First-principles data

With HSE06 hybrid DFT, we obtain for trigonal CaMgPd2Si2 (space group P-3m1, trigonal) (under uniaxial strain of +1% in the [11-20] direction) a computed band-gap energy of 0.00 eV. With GW (G0W0@PBEsol), we obtain for cubic K2SnCl6 (space group Fm-3m, cubic) (biaxially strained by +2% in the (001) plane) a computed direct gap Eg,dir of 4.933 eV. With GGA-PBEsol, we obtain for hexagonal Ba2AgNiSb2 (space group P-6m2, hexagonal) (remark: without LO-TO splitting) a maximum zone-center phonon frequency (no LO-TO splitting) of 192 1/cm. Calculations on hexagonal SrSc2HfO6 (space group P-6m2, hexagonal) with rMS-RPBEl (remark: doubtful: it includes the strain energy of another functional's geometry) yield a heat of formation of -2.75 eV per atom. With rVV10, we obtain for C20H16Br4FeS8Se8 (space group P-1) (-0.5% uniaxial strain along [010]) a length of lattice vector a of 6.634 Å, a length of lattice vector b of 8.081 Å, a c lattice constant of 33.30 Å, a ρ_calc of 2.838 g/cm^3, a mean nearest-neighbour distance of 1.474 Å and a minimum first-shell coordination distance d_min of H of 1.091 Å. With r2SCAN+rVV10, we obtain for Bi2SeTe2 (space group R3m) a ρ_calc of 7.571 g/cm^3, a mean nearest-neighbour distance of 3.040 Å, a length of lattice vector a of 4.314 Å, a c lattice constant of 61.43 Å and a mean bond length between the Bi site and its 6 nearest neighbours of 3.091 Å. Measurements on Bi2SeTe2 (kawazulite, R-3m) find a density of 7.5 g/cm³. Calculations on tetragonal YbCo2Ga2 (space group I4/mmm, tetragonal) (biaxially strained by -3% in the (001) plane) with HSE06 hybrid DFT yield a computed band-gap energy of 0.00 eV. Calculations on WCu3 (space group Fm-3m) (-2.4% biaxial strain in the (001) plane) with WC (remark: doubtful: the average over energy may be far from the value at the Fermi level itself, and can even change the other way) yield a mean density of states in a window of roughly ±0.2 eV centred on EF of 0.581 states/eV per atom. Calculations on tetragonal Hf3FeNi2 (space group P4/mmm, tetragonal) with GGA-PBEsol yield a heat of formation of -0.41 eV per atom. With HSE12s, we obtain for orthorhombic Cu4Hg2SiGeS8 (space group Amm2, orthorhombic) a computed band-gap energy of 1.54 eV. Calculations on trigonal MgHg2F6 (space group P-31m, trigonal) with r2SCAN meta-GGA yield a computed direct gap Eg,dir of 2.613 eV. Calculations on tetragonal Cr3CoAl4 (space group P4/mmm, tetragonal) with r2SCAN meta-GGA yield a mean density of states in a window of roughly ±0.2 eV centred on EF of 0.370 states/eV per atom, a spin polarisation in the vicinity of the Fermi level of -47.26 % and a maximum atom-resolved spin moment of 2.926 Bohr magnetons. Calculations on Ti3Ge (space group Pm-3n) with DFT-LDA yield a lowest zone-centre optic mode frequency (negative when imaginary) of 139.5 1/cm. With PET-OMAD-S+D3(BJ) (machine-learned potential), we obtain for rhombohedral In4AlP4As (space group R3m, rhombohedral) (biaxially strained by -2% in the (11-20) plane) a V/N of 23.6 Å^3/atom. With PET-OMat-S (machine-learned potential), we obtain for Nb4VRh5 (space group P4/mmm) (-0.75% biaxial strain in the (001) plane) a V/N of 15.4 Å^3/atom. With rSCAN, we obtain for monoclinic ZrSi2GeO8 (space group Cm, monoclinic) a mh* (harmonic average over directions) of 2.566 mₑ. With DFT-LDA, we obtain for orthorhombic AlBN2 (space group Pmm2, orthorhombic) (at 6 GPa) a CBM effective mass of 0.60 mₑ. With TPSS, we obtain for hcp Mg (space group P63/mmc, hexagonal) (biaxially strained by +3% in the (0001) plane) a mean density of states in a window of roughly ±0.2 eV centred on EF of 0.402 states/eV per atom and an avg. Fermi velocity vF of 9.942 10⁵ m/s. Calculations on cubic Ir2ZnAl (space group Pm-3m, cubic) with rVV10 (remark: doubtful: it includes the strain energy of another functional's geometry) yield a relative energy vs. Fm-3m ordering of -7.490 meV/atom. Calculations on Au3Cu7 (space group C2/m) with BEEF-vdW yield a computed band-gap energy of 0.00 eV. With GFN1-xTB (tight binding), we obtain for orthorhombic TiSe3 (space group Cmcm, orthorhombic) (at 1 GPa) a V/N of 18.3 Å^3/atom. With DFT-LDA, we obtain for cubic NaSrHgBi (space group F-43m, cubic) (biaxially strained by -1.5% in the (001) plane) (remark: doubtful: the gap is so narrow that the bands may be inverted) a CBM effective mass of 0.16 mₑ. With DD-PBE0, we obtain for tetragonal BaLuTe2F (space group P4/mmm, tetragonal) a computed direct gap Eg,dir of 1.589 eV. With MACE-MPA-0 (machine-learned potential), we obtain for LaZrPd6 (space group P4/mmm) (remark: without LO-TO splitting) a maximum zone-center phonon frequency (no LO-TO splitting) of 195 1/cm. With PET-MAD-S 1.6 (machine-learned potential), we obtain for CsNa2PO4 (space group I-42m) a second-order elastic constant C44 of 11.53 GPa, a VRH Poisson's ratio of 0.334, a longitudinal wave speed cL in a polycrystal of 4.546 km s⁻¹, a polycrystalline shear wave velocity of 2.268 km s⁻¹ and a θD^el of 303.8 K. Calculations on monoclinic Pt3Al5 (space group C2/m, monoclinic) with r2SCAN meta-GGA yield a mean density of states in a window of roughly ±0.2 eV centred on EF of 0.261 states/eV per atom. Calculations on Hf2TaSe6 (space group C2/m) with rev-vdW-DF2 yield a ρ_calc of 7.690 g/cm^3, a mean nearest-neighbour distance of 2.635 Å, a length of lattice vector a of 16.50 Å, a length of lattice vector b of 3.635 Å, a c lattice constant of 7.610 Å and a β (conventional cell) of 106.8 °. With r2SCAN meta-GGA, we obtain for tetragonal Ba2CoF6 (space group I4/mmm, tetragonal) a length of lattice vector a of 4.113 Å, a c lattice constant of 15.90 Å, a ρ_calc of 5.527 g/cm^3 and a mean nearest-neighbour distance of 2.259 Å. With r2SCAN meta-GGA, we obtain for LaBi (space group P4/mmm) (on the lattice of LaSb) a second-order elastic constant C33 of 112.7 GPa, a second-order elastic constant C44 of 0.55 GPa and a VRH Poisson's ratio of 0.409. With HSE06 hybrid DFT, we obtain for Ni2Pd2In5Bi (space group P3m1) a computed band-gap energy of 0.00 eV. Calculations on V4Fe5Ga (space group P4/mmm) with WC yield a net magnetization of 0.23 μB per atom. Calculations on orthorhombic C2H3P (space group Cmc21, orthorhombic) with DD-r2SCANH yield a computed band-gap energy of 6.37 eV.